First-principles data

Calculations on the dissociation of adsorbed MoOCl₄ into adsorbed MoOCl₃ and Cl on O-precovered Mo(110) (5.3 O atoms per nm²) (slab area 1.12 × 10⁻¹⁴ cm² per cell) with harmonic transition-state theory on r2SCAN+rVV10//rev-vdW-DF2 (remark: the same calculation in rev-vdW-DF2 missed its lab check on clean surfaces' barriers; the layer rearranges into a higher form than its reference, and a lower one may exist; an adsorbed state may be short-lived; it may split as it lands) yield a decadic logarithm of the forward rate coefficient in s⁻¹ at 200 °C of 12.1, a decadic logarithm of the forward rate coefficient in s⁻¹ at 300 °C of 12.2 and a decadic logarithm of the forward rate coefficient in s⁻¹ at 400 °C of 12.2.
With harmonic transition-state theory on RPBE//rev-vdW-DF2, we obtain for the reaction Ru(PhEt)(chd)* → Ru(chd)* + PhEt* on Ru(0001) precovered with 1.3 PhEt per nm² (1.59 nm² cell, PhEt: ethylbenzene, chd: 1,3-cyclohexadiene) (remark: the saddle is mainly another motion than the bond's breaking; may be too fast, as any rise to the separated fragments isn't counted; the reactant is unbound in this method, so this means little) a decadic logarithm of the forward rate coefficient in s⁻¹ at 200 °C of -2.9, a decadic logarithm of the forward rate coefficient in s⁻¹ at 300 °C of 0.0 and a decadic logarithm of the forward rate coefficient in s⁻¹ at 400 °C of 2.0.
With harmonic transition-state theory on rev-vdW-DF2, we obtain for the reaction Rh(C2H5)F* → Rh(C2H5)* + F* on Al/Rh-terminated RhAl(110) (remark: this method missed its lab check on barriers) a decadic logarithm of the forward rate coefficient in s⁻¹ at 200 °C of 11.1, a decadic logarithm of the forward rate coefficient in s⁻¹ at 300 °C of 11.3, a decadic logarithm of the forward rate coefficient in s⁻¹ at 400 °C of 11.5 and a log10 of the reverse rate coefficient in s⁻¹ per surface site at 300 °C, for unit coverages of the reacting species of 7.7.
Calculations on the loss of one H atom from adsorbed CH₃CH(CH)NC(CH₃)O to the Co(0001) surface, leaving CH₃CH(C)NC(CH₃)O* and H* with harmonic transition-state theory on optB88-vdW//rev-vdW-DF2 (remark: the same calculation in rev-vdW-DF2 missed its lab check on barriers) yield a decadic logarithm of the forward rate coefficient in s⁻¹ at 200 °C of 9.4, a decadic logarithm of the forward rate coefficient in s⁻¹ at 300 °C of 10.1, a decadic logarithm of the forward rate coefficient in s⁻¹ at 400 °C of 10.6 and a log10 of the reverse rate coefficient in s⁻¹ per surface site at 300 °C, for unit coverages of the reacting species of 8.7.